1. ordered Sc0.6In0.4N (I4/mmm, no. 139): PBEsol volume 11.8 Å³ per atom
2. Sn2CGe (R3m, no. 160): PET-MAD-S 1.6 (machine-learned potential) (remark: without LO-TO splitting) top optical phonon 590 cm⁻¹
3. ordered Cd0.75Zn0.25Te (Cm, no. 8): LDA mean distance from the Te site to its 4 nearest neighbours 2.739 Å
4. Pb3SnO4 (P4mm, no. 99): rev-vdW-DF2 lattice constant a 3.977 Å, lattice constant c 10.04 Å, density 8.409 g/cm³, mean distance to the nearest neighbour 2.302 Å